We ran RPBE on the Σ97 (978)[11-2] symmetric tilt grain boundary in bcc W (remark: not checked against measurements) and found that its ideal work of separation is 4.39 J m⁻².

We ran GGA-PBEsol on the Σ49 (9-14)[11-2] symmetric tilt grain boundary in fcc Rh (remark: not checked against measurements) and found that its ideal work of separation is 4.28 J m⁻².

We ran RPBE on the bcc Mo(110) / 12.5 Si atoms per nm² / bcc Mo(110) junction (listed from the bottom up, close-packed rows parallel) (remark: the same calculation in r2SCAN missed its lab check; an idealized interface; the parted faces rebuild; a lower structure may exist) and found that its W$_{sep}$,min is 3.04 J m⁻².

When [1-100] symmetric tilt grain boundary with (1 1 -2 10) boundary plane in hcp Ru is calculated with GGA-PBEsol (remark: not checked against measurements), the ideal work of separation is 4.77 J m⁻².

When the Σ43 (335)[1-10] symmetric tilt grain boundary in diamond-cubic Si is calculated with r2SCAN meta-GGA (remark: not checked against measurements; the cut leaves faces that lie above the crystal's plain ones; may depend on the cell's size), the ideal work of separation is 2.88 J m⁻².

We ran r2SCAN meta-GGA on the Σ77 (645)[11-2] symmetric tilt grain boundary in fcc Cu (remark: not checked against measurements) and found that its ideal work of separation is 2.65 J m⁻².

When the Σ9 (552)/(-1-12)[1-10] asymmetric tilt grain boundary in CsCl-type RuAl is calculated with r2SCAN meta-GGA (remark: not checked against measurements), the ideal work of separation is 3.80 J m⁻².

When a (43-73) twin boundary in TaN with the WC structure is calculated with r2SCAN meta-GGA (remark: not checked against measurements), the ideal work of separation is 4.23 J m⁻².